Simulation summary

With HSEsol, we obtain for hexagonal Pd2Si3 (P6_3/mmc, No. 194) a theoretical band gap of 0.00 eV.